DFT results

| formula | symmetry | theory | remark | result |
|---|---|---|---|---|
| TiAu<sub>4</sub> | I4/m, no. 87 | r²SCAN | - | lowest zone-center optical phonon frequency (negative if imaginary) 65.54 cm-1 |
| strontium disilicide | P4/nmm, no. 129 | r²SCAN | doubtful: two programs disagree under PBEsol | ρλ along the c-axis 35.66 10⁻¹⁶ Ω m² |